Simulation summary

When GeBi2S4 (R-3m) is calculated with rVV10, the compression modulus is 42 GPa.
We ran hybrid DFT (HSE06) on PtZn<sub>3</sub> (P6<sub>3</sub>/mmc, No. 194) and found that its compression modulus is 132 GPa.
When LaAuMgSb<sub>2</sub> (P3m1, No. 156) is calculated with hybrid DFT (HSE06), the compression modulus is 53 GPa.
We ran PET-OMat-S (machine-learned potential) on NiAu<sub>5</sub>Pd<sub>2</sub> (C222, No. 21) and found that its compression modulus is 149 GPa.
We ran PET-MAD-S 1.6 (machine-learned potential) on KBaHgBi (F-43m) and found that its compression modulus is 22 GPa.
When CdBe<sub>3</sub>Te<sub>4</sub> (Pmm2, No. 25) is calculated with hybrid DFT (HSE06), the compression modulus is 54 GPa.
We ran PET-OMAD-S+D3(BJ) (machine-learned potential) on Mg<sub>4</sub>SnSiO<sub>8</sub> (P3m1, No. 156) and found that its compression modulus is 115 GPa.
We ran hybrid DFT (HSE06) on SrLuPt<sub>2</sub>Ga<sub>2</sub> (P-3m1, No. 164) and found that its compression modulus is 81 GPa.
We ran PET-OMAD-S (machine-learned potential) on MgCd<sub>2</sub>O<sub>3</sub> (P-3m1, No. 164) and found that its compression modulus is 142 GPa.
When Ru<sub>6</sub>GeSi<sub>2</sub> (P-6, No. 174) is calculated with DFT (PBEsol), the compression modulus is 258 GPa.
We ran PET-OMat-S (machine-learned potential) on Ta<sub>4</sub>ZnPd<sub>5</sub> (Cmmm, No. 65) and found that its compression modulus is 173 GPa.
When Mg<sub>2</sub>Sc<sub>6</sub>NO (Fm-3m, No. 225) is calculated with hybrid DFT (HSE06), the compression modulus is 94 GPa.